Calculated properties

crystal, symmetry, case, theory, remark, result
surface-hydroxylated α-Al2O3(0001) with bridge-bonded OH at an areal density of 15.3 nm⁻², -, "band of the bend of OH bonded to two Al (the higher in wavenumber of 2 such; 5 modes per cell) at the reacting site before the step O-H* + Ru(EtCp)2 → O-Ru(EtCp)* + EtCpH, simulation cell of 1.4 nm²", rev-vdW-DF2, such values missed their lab check in r2SCAN+rVV10, intensity-weighted band center in the harmonic approximation 917 cm^-1
AlN, -, "defect pair of interstitial hydrogen and a zirconium dopant on an aluminum site, charge -1, Cs symmetry, local vibrational mode: the 3rd highest of 3", RPBE at r2SCAN's lattice, -, ω_harm 1215 cm^-1
bare Ir(111) surface, -, "band of the Al-Cl stretch of Cl bonded to Al and Ir (one mode per cell) at the reacting site after the step AlCl3 → AlCl2* + Cl*, simulation cell of 1.0 nm²", r2SCAN+rVV10, such values missed their lab check in r2SCAN+rVV10; the product may have lower forms, harmonic vibrational wavenumber ν̃ 387 cm^-1
bare Co(0001) surface, -, "band of the symmetric Co-F stretch of F bonded to three Co (one mode per cell) at the reacting site after the step MoF6 → MoF5* + F*, simulation cell of 0.8 nm²", r2SCAN+rVV10, such values missed their lab check in r2SCAN+rVV10; the product may have lower forms, harmonic vibrational wavenumber ν̃ 439 cm^-1
amorphous Si3N4 with 4.3 NH2 and 4.3 NH per nm², -, "band of the Hf-Cl stretch of Cl bonded to Hf (mixed with the Hf-N stretch of NH2 bonded to Hf and Si; one mode per cell) at the reacting site after the step N-H* + HfCl4 → N-HfCl3* + HCl, 1.2 nm² cell", r2SCAN+rVV10, "such values missed their lab check in r2SCAN+rVV10; one small patch, and a learned potential made the glass; the product may have lower forms; less sure, as it couples to atoms that were held", harmonic vibrational wavenumber ν̃ 373 cm^-1
bare Mo(110), -, "gain peak (mostly the umbrella of CH3 bonded to three Mo) in the infrared difference spectrum (after less before, reacting groups only, field normal to the surface, 20 cm-1 line width) of the step InMe3 → InMe2* + Me*, 1.1 nm² cell", r2SCAN+rVV10, such values missed their lab check in r2SCAN+rVV10; the product may have lower forms, harmonic vibrational wavenumber ν̃ 1240 cm^-1
OH-terminated Si(111) (one OH per surface Si atom), -, "band of the Hf-O stretch of O bonded to Hf and Si (mixed with the motion of the slab's own bonds; one mode per cell) at the reacting site after the step O-H* + HfCl4 → O-HfCl3* + HCl, simulation cell of 1.2 nm²", rev-vdW-DF2, an idealized termination; the product may have lower forms, harmonic vibrational wavenumber ν̃ 452 cm^-1
zircon-type HfSiO4, -, "defect pair of antisite silicon on the hafnium sublattice and antisite silicon on the hafnium sublattice, charge +2, C1 symmetry, local vibrational mode: the 3rd highest of 4 found about its light atoms, in a phonon gap", r2SCAN, "its lab check passed, but had no case like this; further local modes may be missing", ω_harm 741 cm^-1; harmonic frequency with ³⁰Si replacing ²⁸Si at both Si sites of the defect 735 cm^-1
HfO2, "Pca21, orthorhombic", "defect pair of interstitial hydrogen and an aluminum dopant on a hafnium site, charge 0, C1 symmetry, local vibrational mode: the 2nd highest of 2, a bend or wag of H across its bond to O", HSE06 at r2SCAN's lattice, -, ω_harm 1127 cm^-1
amorphous InGaZnO4 with 6.9 OH per nm², -, "band of the Si-H stretch of SiH2 bonded to N and O (the higher in wavenumber of 2 such; one mode per cell) at the reacting site before the step O-H* + O-SiH2(NEt2)* → (O)2SiH2* + HNEt2 (earlier: SiH2(NEt2)2 binds at O-H and loses NEt2 as HNEt2), 1.2 nm² cell", PBEsol, "such values missed their lab check in r2SCAN+rVV10; one small patch, and a learned potential made the glass", harmonic vibrational wavenumber ν̃ 2134 cm^-1
bixbyite In2O3, -, "defect pair of a fluorine dopant on an oxygen site and a carbon dopant on an oxygen site, charge +1, C1 symmetry, local vibrational mode: the 2nd highest of 3", RPBE at r2SCAN's lattice, "its lab check passed, but had no case like this; may lie within the host's longitudinal optical band", ω_harm 650 cm^-1
diamond-cubic Ge, Fd-3m, "C on Ge's site next to a vacancy of Ge, at the measured lattice, charge -3, C3v symmetry, local vibrational mode: the only one, 2-fold degenerate", r2SCAN, a nearby empty level may soften the modes too much, "ω_harm 634 cm^-1; ω_harm (64-site cell, 1 k-point) 629 cm^-1; vibrational frequency in the harmonic approximation with the defect's C labelled as ¹³C rather than ¹²C 610 cm^-1"
A-La2O3, -, "carbon dopant on a lanthanum site, charge +1, at a 4-fold site of O, 4-fold site of O and a 4-fold site of O, C1 symmetry, local vibrational mode: the 4th highest of 6", r2SCAN, "its lab check passed, but had no case like this; the structure may be metastable in r2SCAN", ω_harm 839 cm^-1; vibrational frequency in the harmonic approximation with the defect's C labelled as ¹³C rather than ¹²C 813 cm^-1
"SiO2(101) (α-cristobalite, 4.9 single silanols/nm²)", -, "band of the Si-O stretch of OH bonded to Si (mixed with the motion of the slab's own bonds; the higher in wavenumber of 2 such; 2 modes per cell) at the reacting site after the step O-SiMe3* + ZrCl4 → O-ZrCl3* + SiMe3Cl (earlier: SiMe3(NMe2) binds at O-H and loses NMe2 as HNMe2), simulation cell of 1.6 nm²", PBEsol, such values missed their lab check in r2SCAN+rVV10; the product may have lower forms, intensity-weighted band center in the harmonic approximation 971 cm^-1
CuAu-type InGaAs2, -, "defect pair of an arsenic vacancy and a sulfur dopant on an arsenic site, In and Ga in alternate (001) planes (the real alloy is mostly random), charge 0, C1 symmetry, local vibrational mode: the only one", HSE06 at r2SCAN's lattice, may lie within the host's longitudinal optical band, "ω_harm (64-site cell, 1 k-point) 278 cm^-1"
bare W(110) surface, -, "band of the C-C stretch of CH bonded to two C and W (mixed with the bend of CH bonded to two C and W; bend of CH bonded to two C and two W; the 3rd highest in wavenumber of 3 such; one mode per cell) at the reacting site after the step aniline → NHPh* + H* (aniline dissociates at a bond to H), simulation cell of 1.1 nm²", r2SCAN+rVV10, such values missed their lab check in r2SCAN+rVV10; the product may have lower forms, harmonic vibrational wavenumber ν̃ 901 cm^-1
GaN, -, "defect pair of a nitrogen self-interstitial and a boron dopant on a gallium site, charge +2, Cs symmetry, local vibrational mode: the 2nd highest of 11", PBEsol at r2SCAN's lattice, -, ω_harm 1116 cm^-1
ZnO, -, "defect pair of a sodium dopant on a zinc site and a nitrogen dopant on an oxygen site, charge -1, C3v symmetry, local vibrational mode: the highest of 2, 2-fold degenerate", PBEsol at r2SCAN's lattice, "its lab check passed, but had no case like this", ω_harm 617 cm^-1
MgO, Fm-3m, "B on Mg's site next to N on O's site, charge -2, C4v symmetry, local vibrational mode: the only one, mainly a stretch of B-N", PBEsol at r2SCAN's lattice, "its lab check passed, but had no case like this", ω_harm 1349 cm^-1
ZnTe, -, "defect pair of interstitial hydrogen and a chlorine dopant on a tellurium site, charge 0, C2v symmetry, local vibrational mode: the 3rd highest of 4, a bend or wag of H across its bonds to Zn and Zn", HSE06 at r2SCAN's lattice, -, "ω_harm (64-site cell, 1 k-point) 527 cm^-1"
GaAs(110) surface with each top-layer Ga capped by one OH and each top-layer As by one H, -, "band of the skeletal bend at Mo bonded to Cl and three O (mixed with the skeletal bend at Ga bonded to three As and O; one mode per cell) at the reacting site after the step O-H* + MoO2Cl2 → O-MoO2Cl* + HCl, simulation cell of 1.4 nm²", r2SCAN+rVV10, the product may have lower forms, harmonic vibrational wavenumber ν̃ 336 cm^-1; harmonic frequency with H replaced by D 333 cm^-1
2H-WS2, P63/mmc, "Ta on W's site next to interstitial H, 2H polytype, at the measured lattice, charge 0, C2v symmetry, local vibrational mode: the highest of 4", HSE06, -, ω_harm 1641 cm^-1
InP, -, "defect pair of a phosphorus vacancy and a silicon dopant on an indium site, charge +1, Cs symmetry, local vibrational mode: the highest of 5", RPBE at r2SCAN's lattice, -, "ω_harm (64-site cell, 1 k-point) 430 cm^-1"
ZrSiO4, "I41/amd, tetragonal", "defect pair of interstitial hydrogen and a silicon vacancy, charge -3, C1 but nearly Cs symmetry, local vibrational mode: the only one, mainly a stretch of O-H", HSE06 at r2SCAN's lattice, -, ω_harm 3553 cm^-1